First-principles data

## CdGa$_2$I$_2$Br$_2$ (space group C2/m)
r2SCAN+rVV10 results
mean Bader charge on cadmium atoms: 0.95 e
mean Bader charge on gallium atoms: 0.63 e
mean Bader charge on iodine atoms: -0.50 e
mean Bader charge on bromine atoms: -0.61 e

## K$_3$Ag$_2$NiCl$_8$ (space group P$\bar{3}$m1)
r2SCAN+U+rVV10 results
average volume per atom: 26 Å^3/atom

## Ag3I2F (space group Cmcm)
r2SCAN+rVV10 results
calculated smallest same-k valence-to-conduction gap with SOC: 2.33 eV

## Zr$_2$PdAl$_3$ (space group R$\bar{3}$m)
r²SCAN results
ε$_2$ at 0.5 eV excluding the intraband (Drude) term: 58
ε$_2$ at 0.75 eV excluding the intraband (Drude) term: 38
ε$_2$ at 1 eV excluding the intraband (Drude) term: 35
ε$_2$ at 1.25 eV excluding the intraband (Drude) term: 30
ε$_2$ at 1.5 eV excluding the intraband (Drude) term: 25
ε$_2$ at 2 eV excluding the intraband (Drude) term: 18

## CaPd$_4$P$_2$ (space group Cmmm)
r²SCAN results
stiffness coefficient c$_{44}$: 57.8 GPa
stiffness coefficient c$_{55}$: 29.9 GPa
stiffness coefficient c$_{66}$: 69.6 GPa

## Y$_8$MgS$_4$ (space group I4/m)
r2SCAN+rVV10 results
L*: 71
CIELAB a*: 1
color parameter b*: 4
CIE 1976 a,b chroma: 4

## Ta$_6$RhPd (space group Pm$\bar{3}$)
r²SCAN results
enthalpy of formation: -0.3 eV atom⁻¹

## Ba$_3$B$_6$O$_{11}$(OH)$_2$ (space group Pc)
r²SCAN results
conduction-band effective mass at 16° from the c axis: 0.84 m_0
m$_e$* at 16° from the (100) plane normal: 0.99 m_0
m$_e$*[010]: 1.1 m_0